Task: estimate the SevenNet-0 (machine-learned potential) result for rock-salt HfC (001) (Fm-3m) (slab thickness = 13.9 Å).
Answer: γ<sub>surf</sub> 1.71 J m-2
Experiment gives HfC (phase not stated) a mean surface energy of 2.13 J/m² (1723 K, multiphase equilibrium).

Q: What does PBEsol give for ordered Zr<sub>0.5</sub>Ti<sub>0.5</sub>O<sub>2</sub> (100) (I-4m2) (slab thickness = 7.7 Å)?
A: The E<sub>vac</sub> − E<sub>CBM</sub> is 3.93 eV.

Q: What does PBEsol give for the Na_i[0] defect in orthorhombic Na4SeSO8 (F222) (supercell of 28 atoms)?
A: The theoretical largest E<sub>g</sub> near the Fermi energy is 1.770 eV and the theoretical energy gap between occupied and unoccupied states is 0.574 eV.

Q: What does PBEsol give for As incorporated on the S sublattice (As<sub>S</sub>) (site 3 of 4) in Zn<sub>3</sub>Al<sub>2</sub>S<sub>6</sub> (R3) (on 1 of 18 sublattice sites)?
A: The substitution energy E<sub>sub</sub> is 2.56 eV.

Q: What does PBE+D3(BJ) give for TiMoSe<sub>2</sub>Te<sub>2</sub> (P-6m2) (with -0.8% equibiaxial strain parallel to (0001) in the ordered crystal's frame)?
A: The cell length a is 3.381 Å and the cell length c is 13.36 Å.

Q: What does PET-OMAD-S+D3(BJ) (machine-learned potential) give for a neutral S vacancy (site 5 of 6) in WMo2S6 (Cm) (27-atom cell, from the pure elements)?
A: The energy of formation is 3.34 eV.

Q: What does PBEsol give for a two-dimensional (2D) nanosheet of ordered Hf<sub>0.5</sub>Zr<sub>0.5</sub>S<sub>2</sub> (P2/m) (2 layers thick)?
A: The ionization potential is 6.34 eV.

Q: What does PBEsol give for Zr3TiO8 (I-42m)?
A: The cell length a is 5.025 Å and the cell length c is 10.38 Å.

Task: estimate the PBE result for a neutral Ge-on-Si antisite (site 1 of 2) in Ge2Si (P3m1) (24-atom cell).
Answer: average nearest-neighbor outward relaxation at the defect site 0.041 Å and displacement d<sub>max</sub> of the most displaced host atom 0.050 Å

Q: What does PBEsol give for a neutral O monovacancy (V<sub>O</sub>) (site 2 of 3) in Ta<sub>2</sub>O<sub>5</sub> (Cmmm) (supercell size: 28 atoms)?
A: The average nearest-neighbor outward relaxation at the defect site is -0.019 Å and the displacement d<sub>max</sub> of the most displaced host atom is 0.142 Å.

Q: What does PET-OMAD-S (machine-learned potential) give for ordered Sc<sub>0.5</sub>Al<sub>0.5</sub>N (Pmn2<sub>1</sub>)?
A: The ΔH<sub>f</sub> is -1.61 eV per atom.

Q: What does PET-OMAD-S (machine-learned potential) give for Si<sub>2</sub>CGe (11-20) (P3m1) (slab thickness = 3.4 Å)?
A: The γ<sub>surf</sub> is 0.63 J m-2.

Q: What does PBEsol give for Al<sub>4</sub>GeO<sub>8</sub> (C2/m)?
A: The cell length a is 11.77 Å, the cell length b is 2.932 Å, the cell length c is 9.190 Å, the crystallographic density D<sub>x</sub> is 3.914 g/cm3, the average nearest-neighbour interatomic distance is 1.808 Å and the angle between the a and c axes of the conventional cell is 124.4 degrees.
Measurements on Al4GeO8 (phase not stated) find a density of 3.63 g/cm³.

Q: What does r2SCAN give for ZrTiGeSi3 (C2)?
A: The cell volume per atom is 15.8 Å^3/atom.

Task: estimate the PET-OMat-S (machine-learned potential) result for zinc-blende ZnTe (110) (slab thickness = 17.2 Å).
Answer: γ<sub>surf</sub> 0.24 J m-2
As measured, it has a surface energy of 0.56 J/m² ((110) face, fracture energy, fracture experiments).

Q: What does r2SCAN give for ordered Hf<sub>2.5</sub>Zr<sub>0.5</sub>AlN (Cm) (remark: doubtful: it includes the strain energy of another functional's geometry)?
A: The ΔH<sub>f</sub> is -1.09 eV per atom.

Q: What does PBEsol give for a two-dimensional (2D) nanosheet of ordered PbTe<sub>0.25</sub>Se<sub>0.75</sub>?
A: The ΔH<sub>f</sub> is -0.36 eV per atom.

Q: What does HSE06 give for ordered Hf<sub>0.5</sub>Zr<sub>0.5</sub>O<sub>2</sub> (100) (P2<sub>1</sub>) (slab thickness = 10.1 Å)?
A: The theoretical band gap E<sub>g</sub> is 4.89 eV.

Task: estimate the PBEsol result for a (111)-cut slab of Au (ca. 13 Å thick, outermost gold exchanged for aluminum).
Answer: workfunction 4.71 eV

Q: What does PET-OMat-S (machine-learned potential) give for the (11-20) surface of Ga2NP (R3m) (5.3 Å film)?
A: The γ<sub>surf</sub> is 0.66 J m-2.

Task: estimate the PBEsol result for LaO (110) (Fm-3m) (slab thickness = 5.4 Å).
Answer: DOS within ~0.2 eV of E<sub>F</sub> 0.823 states/eV per atom

Task: estimate the r2SCAN+SOC result for LaAg<sub>2</sub> (110) (Imma) (slab thickness = 4.0 Å).
Answer: workfunction 2.98 eV

Q: What does PBE give for ordered Ta<sub>0.5</sub>Nb<sub>0.5</sub>C (11-20) (P-6m2) (slab thickness = 4.7 Å)?
A: The average nearest-neighbour interatomic distance is 2.089 Å, the film thickness measured between the outermost atomic centers is 3.088 Å and the shortest interatomic distance is 2.048 Å.

Q: What does PBE give for a (10-10)-cut slab of LiAg (ca. 8 Å thick, outermost lithium exchanged for zinc)?
A: The average nearest-neighbour interatomic distance is 2.729 Å, the thickness between the outermost atoms is 6.624 Å and the nearest-neighbour separation between a substitutional atom and the host film is 2.692 Å.

Task: estimate the optB88-vdW result for Zn substituting for Li in LiInO2 (I41/amd) (1 in 8) (remark: doubtful: it includes the strain energy of another functional's geometry).
Answer: substitution energy E<sub>sub</sub> 2.09 eV

Task: estimate the SevenNet-0+D3(BJ) (machine-learned potential) result for F substituting for O (next to 1 Ga and 3 In) in InGaZnO4 (R3m) (1 in 16).
Answer: substitution energy E<sub>sub</sub> 0.04 eV

Q: What does r2SCAN give for a (101)-cut slab of Al<sub>2</sub>Cu (ca. 10 Å thick, outermost copper exchanged for ruthenium)?
A: The theoretical band gap E<sub>g</sub> is 0.00 eV.

Task: estimate the r2SCAN result for a neutral P monovacancy (V<sub>P</sub>) (site 1 of 2) in ordered AlP<sub>0.8</sub>As<sub>0.2</sub> (Cm) (supercell size: 30 atoms).
Answer: average nearest-neighbor outward relaxation at the defect site -0.174 Å and displacement d<sub>max</sub> of the most displaced host atom 0.400 Å

Q: What does r2SCAN give for the (001) surface of K (Im-3m) (7.8 Å film)?
A: The workfunction is 2.09 eV.
When K (Im-3m) is measured, the work function is 2.25 eV (mean of literature values).

Task: estimate the PBE result for Sc<sub>5</sub>AlN<sub>6</sub> (100) (C2/m) (slab thickness = 6.6 Å) (remark: doubtful: it includes the strain energy of another functional's geometry).
Answer: γ<sub>surf</sub> 1.03 J m-2

Task: estimate the PBEsol result for Ti3VO8 (Cmmm).
Answer: cell length a 6.461 Å, cell length b 6.494 Å and cell length c 5.828 Å

Task: estimate the r2SCAN result for the (010) surface of TiPtSi2 (Pmc21) (14.0 Å film).
Answer: workfunction 4.85 eV